Calculated properties

Q: What does PBEsol give for Ag1 C1 Co3 (space group Pm-3m)?
A: The elastic stiffness coefficient c<sub>44</sub> is 81.78 GPa, the highest spin moment of any atom is 0.763 μB, the VRH Poisson's ratio is 0.317, the isotropic aggregate V<sub>P</sub> is 6.280 km s⁻¹, the transverse elastic wave velocity in the polycrystal is 3.250 km s⁻¹ and the Debye temperature from elastic constants is 492.5 K.

Q: What does MACE-MPA-0 (machine-learned potential) give for Al1 C1 Ta1 Zr1 (space group P-6m2)?
A: The elastic stiffness coefficient c<sub>44</sub> is 89.63 GPa, the VRH Poisson's ratio is 0.254, the isotropic aggregate V<sub>P</sub> is 5.681 km s⁻¹, the transverse elastic wave velocity in the polycrystal is 3.261 km s⁻¹ and the Debye temperature from elastic constants is 430.9 K.

Q: What does SG4 give for TiIrCoGe (space group I-4m2)?
A: The elastic stiffness coefficient c<sub>44</sub> is 77.61 GPa and the VRH Poisson's ratio is 0.354.

Task: estimate the PET-OMat-S+D3(BJ) (machine-learned potential) result for ordered SiSe<sub>0.5</sub>S<sub>1.5</sub> (space group P-3m1).
Answer: elastic stiffness coefficient c<sub>44</sub> 3.83 GPa, highest phonon frequency at q = 0 for the cell used in the calculation 549.4 1/cm, enthalpy of mixing ΔH<sub>mix</sub> from the P-3m1 end members SiS<sub>2</sub> and SiSe<sub>2</sub> 10.37 meV atom⁻¹ and VRH Poisson's ratio 0.278

Task: estimate the PET-OMat-S (machine-learned potential) result for LiCa2NS (space group P4/mmm).
Answer: elastic stiffness coefficient c<sub>44</sub> 36.48 GPa, VRH Poisson's ratio 0.174, isotropic aggregate V<sub>P</sub> 7.326 km s⁻¹, transverse elastic wave velocity in the polycrystal 4.601 km s⁻¹ and Debye temperature from elastic constants 578.0 K

Q: What does PBEsol give for In2 N4 Sc1 Y1 (space group P4/mmm)?
A: The elastic stiffness coefficient c<sub>44</sub> is 117.5 GPa, the VRH Poisson's ratio is 0.237, the isotropic aggregate V<sub>P</sub> is 6.947 km s⁻¹, the transverse elastic wave velocity in the polycrystal is 4.077 km s⁻¹ and the Debye temperature from elastic constants is 575.9 K.

Q: What does PBEsol give for Ag1 Au1 In1 (space group F-43m)?
A: The elastic stiffness coefficient c<sub>44</sub> is 1.88 GPa, the VRH Poisson's ratio is 0.490, the isotropic aggregate V<sub>P</sub> is 2.901 km s⁻¹, the transverse elastic wave velocity in the polycrystal is 0.400 km s⁻¹ and the Debye temperature from elastic constants is 48.94 K.

Q: What does PET-OMAD-S (machine-learned potential) give for Pt3 V2 Zn1 (space group P4/mmm)?
A: The elastic stiffness coefficient c<sub>44</sub> is 121.3 GPa, the VRH Poisson's ratio is 0.286, the isotropic aggregate V<sub>P</sub> is 5.010 km s⁻¹, the transverse elastic wave velocity in the polycrystal is 2.745 km s⁻¹ and the Debye temperature from elastic constants is 379.5 K.

Q: What does PBEsol give for ScInS2 (space group R3m)?
A: The elastic stiffness coefficient c<sub>44</sub> is 23.17 GPa, the VRH Poisson's ratio is 0.264, the isotropic aggregate V<sub>P</sub> is 4.601 km s⁻¹, the transverse elastic wave velocity in the polycrystal is 2.607 km s⁻¹ and the Debye temperature from elastic constants is 310.2 K.

Task: estimate the PET-MAD-S 1.6 (machine-learned potential) result for Cu2 La1 P2 (space group P-3m1).
Answer: elastic stiffness coefficient c<sub>44</sub> 30.85 GPa, VRH Poisson's ratio 0.299, isotropic aggregate V<sub>P</sub> 4.878 km s⁻¹, transverse elastic wave velocity in the polycrystal 2.611 km s⁻¹ and Debye temperature from elastic constants 329.0 K

Task: estimate the MACE-MPA-0 (machine-learned potential) result for ordered Mg<sub>0.5</sub>Cd<sub>0.5</sub>SnO<sub>3</sub> (space group R3).
Answer: elastic stiffness coefficient c<sub>44</sub> 73.68 GPa, VRH Poisson's ratio 0.297, isotropic aggregate V<sub>P</sub> 6.388 km s⁻¹, transverse elastic wave velocity in the polycrystal 3.431 km s⁻¹ and Debye temperature from elastic constants 494.9 K

Q: What does PET-OMAD-S (machine-learned potential) give for NiAs-type CoSb (space group P6<sub>3</sub>/mmc)?
A: The elastic stiffness coefficient c<sub>44</sub> is 96.22 GPa, the VRH Poisson's ratio is 0.283, the isotropic aggregate V<sub>P</sub> is 4.976 km s⁻¹, the transverse elastic wave velocity in the polycrystal is 2.737 km s⁻¹ and the Debye temperature from elastic constants is 358.5 K.

Task: estimate the PET-OMat-S (machine-learned potential) result for ScInAlN3 (space group P3m1).
Answer: elastic stiffness coefficient c<sub>44</sub> 97.12 GPa, VRH Poisson's ratio 0.260, isotropic aggregate V<sub>P</sub> 7.674 km s⁻¹, transverse elastic wave velocity in the polycrystal 4.372 km s⁻¹ and Debye temperature from elastic constants 650.7 K

Task: estimate the MACE-MPA-0 (machine-learned potential) result for YAsO3 (space group R3m).
Answer: elastic stiffness coefficient c<sub>44</sub> 18.09 GPa, VRH Poisson's ratio 0.361, isotropic aggregate V<sub>P</sub> 5.049 km s⁻¹, transverse elastic wave velocity in the polycrystal 2.352 km s⁻¹ and Debye temperature from elastic constants 301.1 K

Q: What does PET-OMAD-S (machine-learned potential) give for ScTiSnN (space group P-3m1)?
A: The elastic stiffness coefficient c<sub>44</sub> is 77.47 GPa, the VRH Poisson's ratio is 0.254, the isotropic aggregate V<sub>P</sub> is 5.905 km s⁻¹, the transverse elastic wave velocity in the polycrystal is 3.393 km s⁻¹ and the Debye temperature from elastic constants is 453.1 K.

Task: estimate the MACE-MPA-0 (machine-learned potential) result for Au2 Nb2 Ti1 (space group I4/mmm).
Answer: elastic stiffness coefficient c<sub>44</sub> 67.47 GPa and VRH Poisson's ratio 0.359

Q: What does PET-OMAD-S (machine-learned potential) give for As2 B3 Sb1 (space group P3m1)?
A: The elastic stiffness coefficient c<sub>44</sub> is 78.11 GPa, the VRH Poisson's ratio is 0.204, the H<sub>V</sub> (empirical estimate) is 13.32 GPa, the isotropic aggregate V<sub>P</sub> is 6.507 km s⁻¹, the transverse elastic wave velocity in the polycrystal is 3.966 km s⁻¹ and the Debye temperature from elastic constants is 528.8 K.

Task: estimate the MACE-MPA-0 (machine-learned potential) result for K2 Nb1 O4 Rb1 (space group I-4).
Answer: elastic stiffness coefficient c<sub>44</sub> 10.55 GPa, VRH Poisson's ratio 0.353, isotropic aggregate V<sub>P</sub> 3.862 km s⁻¹, transverse elastic wave velocity in the polycrystal 1.843 km s⁻¹ and Debye temperature from elastic constants 215.9 K

Task: estimate the SevenNet-l3i5 (machine-learned potential) result for Os1 Ti2 (space group P-3m1).
Answer: elastic stiffness coefficient c<sub>44</sub> 46.23 GPa, VRH Poisson's ratio 0.390, isotropic aggregate V<sub>P</sub> 4.974 km s⁻¹, transverse elastic wave velocity in the polycrystal 2.114 km s⁻¹ and Debye temperature from elastic constants 285.7 K

Task: estimate the PET-OMat-S (machine-learned potential) result for ordered Sr<sub>0.5</sub>Ca<sub>0.5</sub>O (space group R-3m).
Answer: elastic stiffness coefficient c<sub>44</sub> 62.72 GPa, VRH Poisson's ratio 0.229, isotropic aggregate V<sub>P</sub> 6.446 km s⁻¹, transverse elastic wave velocity in the polycrystal 3.820 km s⁻¹ and Debye temperature from elastic constants 501.4 K

Q: What does MACE-MPA-0+D3(BJ) (machine-learned potential) give for Al2 Se4 Sr1 (space group P4/nbm)?
A: The elastic stiffness coefficient c<sub>44</sub> is 24.02 GPa, the highest phonon frequency at q = 0 for the cell used in the calculation is 424.4 1/cm, the VRH Poisson's ratio is 0.252, the isotropic aggregate V<sub>P</sub> is 4.091 km s⁻¹, the transverse elastic wave velocity in the polycrystal is 2.357 km s⁻¹ and the Debye temperature from elastic constants is 262.8 K.

Q: What does PET-OMAD-S (machine-learned potential) give for KHf2N3 (space group P-3m1)?
A: The elastic stiffness coefficient c<sub>44</sub> is 44.47 GPa, the VRH Poisson's ratio is 0.263, the isotropic aggregate V<sub>P</sub> is 5.246 km s⁻¹, the transverse elastic wave velocity in the polycrystal is 2.974 km s⁻¹ and the Debye temperature from elastic constants is 413.0 K.

Q: What does PET-OMAD-S (machine-learned potential) give for Al5P3As2 (space group I-4m2)?
A: The elastic stiffness coefficient c<sub>44</sub> is 51.72 GPa, the VRH Poisson's ratio is 0.282, the H<sub>V</sub> (empirical estimate) is 5.963 GPa, the isotropic aggregate V<sub>P</sub> is 6.657 km s⁻¹, the transverse elastic wave velocity in the polycrystal is 3.670 km s⁻¹ and the Debye temperature from elastic constants is 438.6 K.

Task: estimate the PET-OMAD-S (machine-learned potential) result for Ga1 Ir1 La1 N1 (space group P4/nmm).
Answer: elastic stiffness coefficient c<sub>44</sub> 35.02 GPa, VRH Poisson's ratio 0.342, isotropic aggregate V<sub>P</sub> 4.373 km s⁻¹, transverse elastic wave velocity in the polycrystal 2.142 km s⁻¹ and Debye temperature from elastic constants 277.4 K

Q: What does PBEsol give for Heusler TiPd<sub>2</sub>In?
A: The elastic stiffness coefficient c<sub>44</sub> is 70.48 GPa and the VRH Poisson's ratio is 0.411.

Task: estimate the PBEsol result for As1 Ca2 Mg1 N1 (space group P4/mmm).
Answer: elastic stiffness coefficient c<sub>44</sub> 63.79 GPa, VRH Poisson's ratio 0.174, isotropic aggregate V<sub>P</sub> 6.682 km s⁻¹, transverse elastic wave velocity in the polycrystal 4.198 km s⁻¹ and Debye temperature from elastic constants 517.4 K

Q: What does SevenNet-0 (machine-learned potential) give for TaGa2Al3 (space group P-4m2)?
A: The elastic stiffness coefficient c<sub>44</sub> is 0.41 GPa and the VRH Poisson's ratio is 0.456.

Q: What does PET-MAD-S 1.6 (machine-learned potential) give for B1 Ga3 P4 (space group R3m)?
A: The elastic stiffness coefficient c<sub>44</sub> is 57.63 GPa, the VRH Poisson's ratio is 0.229, the H<sub>V</sub> (empirical estimate) is 9.388 GPa, the isotropic aggregate V<sub>P</sub> is 6.679 km s⁻¹, the transverse elastic wave velocity in the polycrystal is 3.958 km s⁻¹ and the Debye temperature from elastic constants is 498.1 K.

Task: estimate the SevenNet-0 (machine-learned potential) result for Cd1 In2 O6 Sn1 (space group R3).
Answer: elastic stiffness coefficient c<sub>44</sub> 42.33 GPa, VRH Poisson's ratio 0.352, isotropic aggregate V<sub>P</sub> 5.463 km s⁻¹, transverse elastic wave velocity in the polycrystal 2.613 km s⁻¹ and Debye temperature from elastic constants 368.0 K

Task: estimate the PET-OMat-S (machine-learned potential) result for Pt1 Ti1 Zr1 (space group I4mm).
Answer: elastic stiffness coefficient c<sub>44</sub> 71.02 GPa, VRH Poisson's ratio 0.343, isotropic aggregate V<sub>P</sub> 4.539 km s⁻¹, transverse elastic wave velocity in the polycrystal 2.222 km s⁻¹ and Debye temperature from elastic constants 283.0 K

Q: What does PET-MAD-S 1.6 (machine-learned potential) give for In6 N8 Si1 Zn1 (space group P-42m)?
A: The elastic stiffness coefficient c<sub>44</sub> is 90.36 GPa, the VRH Poisson's ratio is 0.315, the isotropic aggregate V<sub>P</sub> is 5.960 km s⁻¹, the transverse elastic wave velocity in the polycrystal is 3.096 km s⁻¹ and the Debye temperature from elastic constants is 426.7 K.

Task: estimate the MACE-MPA-0 (machine-learned potential) result for Rh1 Sr2 Zn1 (space group R3m).
Answer: elastic stiffness coefficient c<sub>44</sub> 6.70 GPa, VRH Poisson's ratio 0.289, isotropic aggregate V<sub>P</sub> 2.943 km s⁻¹, transverse elastic wave velocity in the polycrystal 1.603 km s⁻¹ and Debye temperature from elastic constants 166.1 K